DD-RSH-CAM gives Be on the Si site (Be_Si) in GeSi3 (space group P-4m2) (an ordered alloy, on the 2g site with 2 Si + 2 Ge neighbours at a mean 2.38 Å) a d_NN(Be–Si) at q = 0 of 2.18 Å, a Be dopant offset from the lattice site at q = 0 of 0.10 Å, a d_NN(Be–Si) at q = -1 of 2.20 Å and a Be dopant offset from the lattice site at q = -1 of 0.04 Å.